## MoSiC₂ in P6₃mc
WC results
density of states within about 0.4 eV of the Fermi level: 0.433 states/eV per atom

## Gd3Sc4InO12 in P3m1
PBE results
theoretical band gap: 2.0 eV

## Tl₃AsSe₄ in I4̄3m
optB86b-vdW results
volume: 30 Å³ per atom

## BaMn₂Sb₂ in I4/mmm, neutral vacancy on the antimony sublattice, 25-atom cell
r²SCAN results
mean outward shift of the defect site's first shell of neighbours: -0.292 Å
largest shift of a host atom: 0.507 Å

## NiAg₃In₂ in Pm
r²SCAN results
volume: 18 Å³ per atom

## B2NAs in C2/m, O substituting for N, under +3% of biaxial strain in the (010) plane (on the ordered crystal's own axes), 12.5% O
PBEsol results
density of states within about 0.4 eV of the Fermi level: 0.111 states/eV per atom

## Nb₂CN in P3m1, (112̄0) slab, 8.1 Å film
PBE results
density of states within about 0.2 eV of the Fermi level: 0.532 states/eV per atom

## ZrSn₂S₆ in C2/m, two-dimensional (2D) nanosheet, 1 layer
HSE06@PBE results
theoretical band gap: 1.9 eV

## NbAs2 in C2/m, (100) surface, 16.3 Å film
PBEsol results
mean distance to the nearest neighbour: 2.605 Å
distance between the film's outermost nuclei: 14.54 Å
shortest distance between two atoms: 2.472 Å

## LaSn₂Pb in P4/mmm
PBE results
density: 8.361 g/cm³
mean distance to the nearest neighbour: 3.443 Å
lattice constant a: 4.889 Å
lattice constant c: 4.849 Å
mean distance from Pb to its 12 nearest neighbours: 3.448 Å
mean distance from Sn to its 12 nearest neighbours: 3.448 Å

## yttrium orthoaluminate in R3̄c, (112̄0) slab, 10.6 Å film
HSE06@PBE results
ionization energy: 7.7 eV

## HfRe₂ in P6₃/mmc, (101̄0) slab, 4.5 Å film
MACE-MPA-0 (machine-learned potential) results
surface energy: 2.7 J/m²

## BaSr₂CdFe₂O₆ in Cm
SevenNet-l3i5 (machine-learned potential) results
volume: 16 Å³ per atom

## PtCu₅ in C2/m, (100) slab, 5.2 Å film
PBEsol results
surface energy: 1.9 J/m²

## Sb₂SeTe₂, neutral vacancy on the antimony sublattice in a sheet, 35-atom cell
PBE+D3(BJ) results
remark: doubtful
work function: 4.9 eV

## Zr₃WRu₂Si₃ in Amm2
PBE results
formation energy: -0.8 eV per atom